Calculated properties

formula; space group; method; result
LuRbO2; #194; r2SCAN+U ΔSCF, scaled to measurement; predicted lowest Ce³⁺ 4f → 5d excitation energy 2.26 eV
Zn4PSe2I; I-42m; HSE06 hybrid DFT; "calculated minimum direct band gap 2.30 eV; calculated SOC-corrected band gap 2.15 eV"